Calculated properties

1. CdTiP2 [R3m]: PET-OMAD-S (machine-learned potential) (remark: without LO-TO splitting) highest phonon wavenumber at q = 0 (without LO–TO splitting) 401 cm⁻¹
2. K2NiF4-type Sr2ZrO4, pressurized to 4 GPa: DFT-PBEsol ΔV/V0 -2.884 %